First-principles data

With GGA-PBEsol, we obtain for SrScHf2N4 in R-3m a shear modulus of 150 GPa and a Young's modulus (Y) of 360 GPa.
With r²SCAN, we obtain for Co16Al15B in Fm-3m a mean atomic volume of 11.1 Å³ per atom.
With r²SCAN, we obtain for Y7ThN8 in P4332 a heat of formation of -1.94 eV per atom.
Calculations on CaMgS2 in R-3m with r2SCAN+rVV10 yield a hydrogenic donor ionization energy ED of 60.2 meV, an orbit radius of a donor electron in the hydrogenic model of 9.7 Å and a static permittivity εs in the screened Coulomb potential of a point charge of 12.1.
Calculations on ZnFe7O12 in P-1 with r2SCAN+U yield a net magnetic moment μ of 0.20 μB/atom.
Calculations on Zn2TiON2 in P63mc with HSE yield a net magnetic moment μ of 0.00 μB/atom.
With r²SCAN, we obtain for Y2Sc2Zr3Ta4C8 in C2/m a net magnetic moment μ of 0.00 μB/atom.
Calculations on Pb2Pa2O7 in Fd-3m with HSE yield a calculated E_gap of 2.74 eV.
With r²SCAN, we obtain for Zr2WCd2 in I4/mmm a bulk modulus K of 102 GPa.
Calculations on the Na_{Mg} defect in Cs4Mg3Cd3Te8 in I222 with the study of a defect (r2SCAN+rVV10, against HSE06's band edges) yield an energy of formation of the defect with the Fermi energy at the gap centre, in the growth limit that favours it of 0.10 eV.
Calculations on the Sr9Bi2Te6(0001) surface in P-3m1 with r2SCAN+rVV10 yield a surface energy per unit area of 0.35 J/m².
With r²SCAN, we obtain for BaYCuS3 in Cmcm an electronic dielectric permittivity εel (r2SCAN meta-GGA) of 6.03.
Calculations on Sr6Ni3O11 in Immm with r²SCAN yield a heat of formation of -2.29 eV per atom.
With r²SCAN, we obtain for the (011) surface of CrB-type HfAl in Cmcm a surface energy per unit area of 2.04 J/m².
With r²SCAN, we obtain for La4Be61Si6 in P321 a mean atomic volume of 10.2 Å³ per atom.
With r2SCAN+rVV10, we obtain for Rh2InAl in P4/mmm a shear modulus of 86 GPa and a Young's modulus (Y) of 226 GPa.
Calculations on the Ag3SbO4(110) surface in P4122 with r²SCAN yield a surface energy per unit area of 0.69 J/m².
With r²SCAN, we obtain for the FeCoP(112) surface in Pnma an E_vac − EF of 4.61 eV.
With r²SCAN, we obtain for ScCuGe in P-62m a ρ of 6.23 g/cm^3, a formation energy ΔEcp relative to the most competing phases of -62 meV atom⁻¹, a crystal binding energy relative to isolated atoms of 4.64 eV per atom and a D(EF) of 0.15 per eV per atom.
With DD-r2SCANH with spin-orbit coupling, we obtain for SrCu2ThS4 in P2/m a DD-r²SCANH Eg(min. direct) − Eg(fundamental) of 0.09 eV.
With r2SCAN+rVV10, we obtain for the neutral V_{Cu} defect in CuIn3Se5 in P21 a change in total cell magnetization due to one vacancy of 0.00 μB.
Calculations on a neutral Fe vacancy in Fe2MnSi in Fm-3m (Fe-rich) with r²SCAN yield a formation energy of 0.80 eV.
With HSE, we obtain for Ga8Ti8O27S in P1 a calculated band gap including spin-orbit coupling of 3.91 eV, a ρ of 4.11 g/cm^3 and a formation energy ΔEcp relative to the most competing phases of 103 meV atom⁻¹.
Calculations on the (40-1) surface of Zn12As7Te2 in C2/m with r²SCAN yield an E_vac − EF of 5.07 eV.
With r²SCAN, we obtain for the Ta2O5(101) surface in I-4 a surface energy per unit area of 1.04 J/m².
Calculations on Zr5Si2P2 in Cmce with r²SCAN yield a bulk modulus K of 144 GPa.
Calculations on Na5TlCo2Hf2V6O24 in C2/c with r2SCAN+U yield a heat of formation of -2.46 eV per atom.
With r²SCAN, we obtain for SrCaZn2O4 in P21/m a heat of formation of -2.35 eV per atom.
Calculations on the Nb3Se2(001) surface in I4/mmm with r2SCAN+rVV10 yield an E_vac − EF of 4.05 eV.
With r2SCAN+rVV10, we obtain for Cu4Hf7S16 in R-3m a net magnetic moment μ of 0.00 μB/atom.
Calculations on CsTh2P3 in P-3m1 with HSE yield a calculated E_gap of 1.34 eV.
Calculations on GaAl3 in P63/mmc with r²SCAN yield a mean atomic volume of 16.3 Å³ per atom.